PBEsol run on SnAlNi (F4̄3m), on the lattice of NiAlGe (remark: doubtful: differences from other cells or methods may come from unequal k-meshes, smearings or other settings) finished: shear modulus (Hill average) = 67.00 GPa, Young's modulus (Hill average) = 182.9 GPa, elastic constant C11 = 326.3 GPa, elastic constant C12 = 175.7 GPa, elastic constant C44 = 61.99 GPa
PBEsol run on YSO (Cm) finished: shear modulus (Hill average) = 33.80 GPa, Young's modulus (Hill average) = 89.73 GPa, Poisson's ratio (Hill average) = 0.328, longitudinal speed of sound in a polycrystal = 5.574 km/s, transverse speed of sound in a polycrystal = 2.822 km/s
MACE-MPA-0 (machine-learned potential) run on Ni₄PtPd₂Fe (P2/m) finished: shear modulus (Hill average) = 80.77 GPa, Young's modulus (Hill average) = 213.0 GPa, highest zone-centre vibration of the computed cell = 244.4 cm⁻¹, energy relative to the Pmmm order = 6.871 meV/atom, Poisson's ratio (Hill average) = 0.319, longitudinal speed of sound in a polycrystal = 5.207 km/s
PBEsol run on PbSiOSe₂ (P2₁2₁2₁) finished: shear modulus (Hill average) = 14.57 GPa, Young's modulus (Hill average) = 38.19 GPa, Poisson's ratio (Hill average) = 0.311, longitudinal speed of sound in a polycrystal = 3.087 km/s, transverse speed of sound in a polycrystal = 1.617 km/s
PET-MAD-S 1.6 (machine-learned potential) run on Hf₂CS MAX phase (P6₃/mmc) finished: shear modulus (Hill average) = 127.6 GPa, Young's modulus (Hill average) = 304.6 GPa, elastic constant C11 = 323.8 GPa, elastic constant C12 = 79.90 GPa, elastic constant C13 = 90.13 GPa, elastic constant C33 = 321.8 GPa
r2SCAN run on Al₂Ga₂PSb₃ (C2), on the lattice of Ga2Al2AsSb3 finished: shear modulus (Hill average) = 36.67 GPa, Young's modulus (Hill average) = 89.64 GPa, Poisson's ratio (Hill average) = 0.222, longitudinal speed of sound in a polycrystal = 4.805 km/s, transverse speed of sound in a polycrystal = 2.871 km/s
SevenNet-l3i5 (machine-learned potential) run on BaPbRuGe2 (I4mm) finished: shear modulus (Hill average) = 17.32 GPa, Young's modulus (Hill average) = 47.90 GPa, elastic constant C11 = 106.9 GPa, elastic constant C12 = 51.94 GPa, elastic constant C13 = 54.62 GPa, elastic constant C33 = 82.00 GPa
r2SCAN run on ZrPo (P63/mmc) finished: shear modulus (Hill average) = 49.90 GPa, Young's modulus (Hill average) = 124.3 GPa, elastic constant C11 = 126.8 GPa, elastic constant C12 = 42.14 GPa, elastic constant C13 = 62.69 GPa, elastic constant C33 = 156.5 GPa
SevenNet-l3i5 (machine-learned potential) run on ScInPbI6 (P312) finished: shear modulus (Hill average) = 3.73 GPa, Young's modulus (Hill average) = 9.72 GPa, elastic constant C11 = 16.76 GPa, elastic constant C12 = 8.99 GPa, elastic constant C13 = 4.89 GPa, elastic constant C33 = 9.04 GPa
HSEsol run on Al₄Cu₂Ir (Cmmm) (remark: doubtful: the k-mesh, or the interpolation on it, may be too coarse) finished: shear modulus (Hill average) = 94.96 GPa, Young's modulus (Hill average) = 235.5 GPa
MACE-MPA-0 (machine-learned potential) run on Al₅NiCu₂Co₂ (P1̄) finished: shear modulus (Hill average) = 65.29 GPa, Young's modulus (Hill average) = 172.5 GPa, Poisson's ratio (Hill average) = 0.321, longitudinal speed of sound in a polycrystal = 6.450 km/s, transverse speed of sound in a polycrystal = 3.310 km/s, elastic Debye temperature = 479.2 K
PET-OMAD-S (machine-learned potential) run on Ga₂AlZnBa (Imm2) finished: shear modulus (Hill average) = 33.77 GPa, Young's modulus (Hill average) = 82.92 GPa, Poisson's ratio (Hill average) = 0.228, longitudinal speed of sound in a polycrystal = 4.092 km/s, transverse speed of sound in a polycrystal = 2.429 km/s, elastic Debye temperature = 288.4 K